Relaxed structures from a DFT study of TiB2 (P6/mmm); AlB2-type structure, in tension along [2-1-10]

They can include metastable forms, forms that only their symmetry keeps from distorting, and reference structures, such as a clean host or a free molecule. Many lattices were held, and may come from another functional.

The crystal (TiB2), relaxed in r2SCAN with its tensile strain held at 1% and its other strains free:
{"group": "Cmmm", "cell": {"a": 3.055, "b": 5.236, "c": 3.216}, "sites": [["B", "4j", 0, 0.3332, 0.5], ["Ti", "2a", 0, 0, 0]]}

The crystal (TiB2), relaxed in r2SCAN with its tensile strain held at 2.5% and its other strains free:
{"group": "Cmmm", "cell": {"a": 3.1, "b": 5.231, "c": 3.207}, "sites": [["B", "4j", 0, 0.333, 0.5], ["Ti", "2a", 0, 0, 0]]}

The crystal (TiB2), relaxed in r2SCAN with its tensile strain held at 5% and its other strains free:
{"group": "Cmmm", "cell": {"a": 3.176, "b": 5.226, "c": 3.194}, "sites": [["B", "4j", 0, 0.3328, 0.5], ["Ti", "2a", 0, 0, 0]]}

The crystal (TiB2), relaxed in r2SCAN with its tensile strain held at 7.5% and its other strains free:
{"group": "Cmmm", "cell": {"a": 3.251, "b": 5.22, "c": 3.18}, "sites": [["B", "4j", 0, 0.3329, 0.5], ["Ti", "2a", 0, 0, 0]]}

The crystal (TiB2), relaxed in r2SCAN with its tensile strain held at 10% and its other strains free:
{"group": "Cmmm", "cell": {"a": 3.327, "b": 5.215, "c": 3.17}, "sites": [["B", "4j", 0, 0.3331, 0.5], ["Ti", "2a", 0, 0, 0]]}

The crystal (TiB2), relaxed in r2SCAN with its tensile strain held at 12.5% and its other strains free:
{"group": "Cmmm", "cell": {"a": 3.403, "b": 5.21, "c": 3.159}, "sites": [["B", "4j", 0, 0.3333, 0.5], ["Ti", "2a", 0, 0, 0]]}

The crystal (TiB2), relaxed in r2SCAN with its tensile strain held at 15% and its other strains free:
{"group": "Cmmm", "cell": {"a": 3.478, "b": 5.205, "c": 3.15}, "sites": [["B", "4j", 0, 0.3335, 0.5], ["Ti", "2a", 0, 0, 0]]}

The crystal (TiB2), relaxed in r2SCAN with its tensile strain held at 17.5% and its other strains free:
{"group": "Cmmm", "cell": {"a": 3.554, "b": 5.199, "c": 3.142}, "sites": [["B", "4j", 0, 0.3336, 0.5], ["Ti", "2a", 0, 0, 0]]}

The crystal (TiB2), relaxed in r2SCAN with its tensile strain held at 20% and its other strains free:
{"group": "Cmmm", "cell": {"a": 3.629, "b": 5.191, "c": 3.135}, "sites": [["B", "4j", 0, 0.3338, 0.5], ["Ti", "2a", 0, 0, 0]]}

The crystal (TiB2), relaxed in r2SCAN with its tensile strain held at 22.5% and its other strains free:
{"group": "Cmmm", "cell": {"a": 3.705, "b": 5.182, "c": 3.128}, "sites": [["B", "4j", 0, 0.3341, 0.5], ["Ti", "2a", 0, 0, 0]]}

The crystal (TiB2), relaxed in r2SCAN with its tensile strain held at 27.5% and its other strains free:
{"group": "Cmmm", "cell": {"a": 3.856, "b": 5.165, "c": 3.117}, "sites": [["B", "4j", 0, 0.3346, 0.5], ["Ti", "2a", 0, 0, 0]]}

The crystal (TiB2), relaxed in r2SCAN with its tensile strain held at 30% and its other strains free:
{"group": "Cmmm", "cell": {"a": 3.932, "b": 5.153, "c": 3.111}, "sites": [["B", "4j", 0, 0.3347, 0.5], ["Ti", "2a", 0, 0, 0]]}

The crystal (TiB2), relaxed in r2SCAN with its tensile strain held at 32.5% and its other strains free:
{"group": "Cmmm", "cell": {"a": 4.008, "b": 5.139, "c": 3.108}, "sites": [["B", "4j", 0, 0.3346, 0.5], ["Ti", "2a", 0, 0, 0]]}

The crystal (TiB2), relaxed in r2SCAN with its tensile strain held at 25% and its other strains free:
{"group": "Cmmm", "cell": {"a": 3.781, "b": 5.173, "c": 3.122}, "sites": [["B", "4j", 0, 0.3341, 0.5], ["Ti", "2a", 0, 0, 0]]}

The crystal (TiB2), relaxed in PBEsol with its tensile strain held at 1% and its other strains free:
{"group": "Cmmm", "cell": {"a": 3.048, "b": 5.224, "c": 3.179}, "sites": [["B", "4j", 0, 0.3331, 0.5], ["Ti", "2a", 0, 0, 0]]}

The crystal (TiB2), relaxed in PBEsol with its tensile strain held at 2.5% and its other strains free:
{"group": "Cmmm", "cell": {"a": 3.093, "b": 5.218, "c": 3.168}, "sites": [["B", "4j", 0, 0.3328, 0.5], ["Ti", "2a", 0, 0, 0]]}

The crystal (TiB2), relaxed in PBEsol with its tensile strain held at 5% and its other strains free:
{"group": "Cmmm", "cell": {"a": 3.168, "b": 5.213, "c": 3.155}, "sites": [["B", "4j", 0, 0.3325, 0.5], ["Ti", "2a", 0, 0, 0]]}

The crystal (TiB2), relaxed in PBEsol with its tensile strain held at 7.5% and its other strains free:
{"group": "Cmmm", "cell": {"a": 3.244, "b": 5.208, "c": 3.142}, "sites": [["B", "4j", 0, 0.3324, 0.5], ["Ti", "2a", 0, 0, 0]]}

The crystal (TiB2), relaxed in PBEsol with its tensile strain held at 10% and its other strains free:
{"group": "Cmmm", "cell": {"a": 3.319, "b": 5.204, "c": 3.13}, "sites": [["B", "4j", 0, 0.3326, 0.5], ["Ti", "2a", 0, 0, 0]]}

The crystal (TiB2), relaxed in PBEsol with its tensile strain held at 12.5% and its other strains free:
{"group": "Cmmm", "cell": {"a": 3.395, "b": 5.2, "c": 3.118}, "sites": [["B", "4j", 0, 0.3327, 0.5], ["Ti", "2a", 0, 0, 0]]}

The crystal (TiB2), relaxed in PBEsol with its tensile strain held at 15% and its other strains free:
{"group": "Cmmm", "cell": {"a": 3.47, "b": 5.196, "c": 3.108}, "sites": [["B", "4j", 0, 0.3328, 0.5], ["Ti", "2a", 0, 0, 0]]}

The crystal (TiB2), relaxed in PBEsol with its tensile strain held at 17.5% and its other strains free:
{"group": "Cmmm", "cell": {"a": 3.546, "b": 5.192, "c": 3.099}, "sites": [["B", "4j", 0, 0.3329, 0.5], ["Ti", "2a", 0, 0, 0]]}

The crystal (TiB2), relaxed in PBEsol with its tensile strain held at 20% and its other strains free:
{"group": "Cmmm", "cell": {"a": 3.621, "b": 5.186, "c": 3.09}, "sites": [["B", "4j", 0, 0.3331, 0.5], ["Ti", "2a", 0, 0, 0]]}

The crystal (TiB2), relaxed in PBEsol with its tensile strain held at 22.5% and its other strains free:
{"group": "Cmmm", "cell": {"a": 3.697, "b": 5.181, "c": 3.08}, "sites": [["B", "4j", 0, 0.3335, 0.5], ["Ti", "2a", 0, 0, 0]]}

The crystal (TiB2), relaxed in PBEsol with its tensile strain held at 25% and its other strains free:
{"group": "Cmmm", "cell": {"a": 3.772, "b": 5.176, "c": 3.072}, "sites": [["B", "4j", 0, 0.3338, 0.5], ["Ti", "2a", 0, 0, 0]]}

The crystal (TiB2), relaxed in PBEsol with its tensile strain held at 30% and its other strains free:
{"group": "Cmmm", "cell": {"a": 3.923, "b": 5.162, "c": 3.055}, "sites": [["B", "4j", 0, 0.3343, 0.5], ["Ti", "2a", 0, 0, 0]]}

The crystal (TiB2), relaxed in PBEsol with its tensile strain held at 32.5% and its other strains free:
{"group": "Cmmm", "cell": {"a": 3.998, "b": 5.156, "c": 3.047}, "sites": [["B", "4j", 0, 0.3345, 0.5], ["Ti", "2a", 0, 0, 0]]}

The crystal (TiB2), relaxed in PBEsol with its tensile strain held at 27.5% and its other strains free:
{"group": "Cmmm", "cell": {"a": 3.847, "b": 5.168, "c": 3.064}, "sites": [["B", "4j", 0, 0.3338, 0.5], ["Ti", "2a", 0, 0, 0]]}

The crystal (TiB2), relaxed in RPBE with its tensile strain held at 1% and its other strains free:
{"group": "Cmmm", "cell": {"a": 3.079, "b": 5.276, "c": 3.241}, "sites": [["B", "4j", 0, 0.3332, 0.5], ["Ti", "2a", 0, 0, 0]]}

The crystal (TiB2), relaxed in RPBE with its tensile strain held at 2.5% and its other strains free:
{"group": "Cmmm", "cell": {"a": 3.124, "b": 5.271, "c": 3.231}, "sites": [["B", "4j", 0, 0.3329, 0.5], ["Ti", "2a", 0, 0, 0]]}

The crystal (TiB2), relaxed in RPBE with its tensile strain held at 5% and its other strains free:
{"group": "Cmmm", "cell": {"a": 3.201, "b": 5.265, "c": 3.217}, "sites": [["B", "4j", 0, 0.3327, 0.5], ["Ti", "2a", 0, 0, 0]]}

The crystal (TiB2), relaxed in RPBE with its tensile strain held at 7.5% and its other strains free:
{"group": "Cmmm", "cell": {"a": 3.277, "b": 5.26, "c": 3.204}, "sites": [["B", "4j", 0, 0.3327, 0.5], ["Ti", "2a", 0, 0, 0]]}

The crystal (TiB2), relaxed in RPBE with its tensile strain held at 10% and its other strains free:
{"group": "Cmmm", "cell": {"a": 3.353, "b": 5.255, "c": 3.194}, "sites": [["B", "4j", 0, 0.3329, 0.5], ["Ti", "2a", 0, 0, 0]]}

The crystal (TiB2), relaxed in RPBE with its tensile strain held at 12.5% and its other strains free:
{"group": "Cmmm", "cell": {"a": 3.429, "b": 5.25, "c": 3.182}, "sites": [["B", "4j", 0, 0.3332, 0.5], ["Ti", "2a", 0, 0, 0]]}

The crystal (TiB2), relaxed in RPBE with its tensile strain held at 15% and its other strains free:
{"group": "Cmmm", "cell": {"a": 3.505, "b": 5.246, "c": 3.172}, "sites": [["B", "4j", 0, 0.3333, 0.5], ["Ti", "2a", 0, 0, 0]]}

The crystal (TiB2), relaxed in RPBE with its tensile strain held at 17.5% and its other strains free:
{"group": "Cmmm", "cell": {"a": 3.582, "b": 5.24, "c": 3.164}, "sites": [["B", "4j", 0, 0.3335, 0.5], ["Ti", "2a", 0, 0, 0]]}

The crystal (TiB2), relaxed in RPBE with its tensile strain held at 20% and its other strains free:
{"group": "Cmmm", "cell": {"a": 3.658, "b": 5.233, "c": 3.156}, "sites": [["B", "4j", 0, 0.3337, 0.5], ["Ti", "2a", 0, 0, 0]]}

The crystal (TiB2), relaxed in RPBE with its tensile strain held at 22.5% and its other strains free:
{"group": "Cmmm", "cell": {"a": 3.734, "b": 5.225, "c": 3.148}, "sites": [["B", "4j", 0, 0.3341, 0.5], ["Ti", "2a", 0, 0, 0]]}

The crystal (TiB2), relaxed in RPBE with its tensile strain held at 27.5% and its other strains free:
{"group": "Cmmm", "cell": {"a": 3.886, "b": 5.211, "c": 3.134}, "sites": [["B", "4j", 0, 0.3348, 0.5], ["Ti", "2a", 0, 0, 0]]}

The crystal (TiB2), relaxed in RPBE with its tensile strain held at 30% and its other strains free:
{"group": "Cmmm", "cell": {"a": 3.963, "b": 5.201, "c": 3.127}, "sites": [["B", "4j", 0, 0.3349, 0.5], ["Ti", "2a", 0, 0, 0]]}

The crystal (TiB2), relaxed in RPBE with its tensile strain held at 32.5% and its other strains free:
{"group": "Cmmm", "cell": {"a": 4.039, "b": 5.188, "c": 3.123}, "sites": [["B", "4j", 0, 0.335, 0.5], ["Ti", "2a", 0, 0, 0]]}

The crystal (TiB2), relaxed in RPBE with its tensile strain held at 25% and its other strains free:
{"group": "Cmmm", "cell": {"a": 3.81, "b": 5.217, "c": 3.141}, "sites": [["B", "4j", 0, 0.3342, 0.5], ["Ti", "2a", 0, 0, 0]]}
